Calculated properties

Within MACE-MPA-0 (machine-learned potential), tetragonal Pt6CrSb (space group P4/mmm) is found to have an elastic constant C44 of 42.96 GPa, a Poisson's ratio (Hill average) of 0.396, a longitudinal speed of sound in a polycrystal of 3.896 km/s, a transverse speed of sound in a polycrystal of 1.620 km/s and an elastic Debye temperature of 216.2 K.